First-principles data

- Y on Ta's site in amorphous Ru37Ta37N26, mean over sites: DFT-r2SCAN (remark: not checked against measurements; a learned potential made the glass; only 2 sites gave a value; sites were chosen for an easy hop of the host's atom) barrier to jump into a neighbouring Ta vacancy 0.43 eV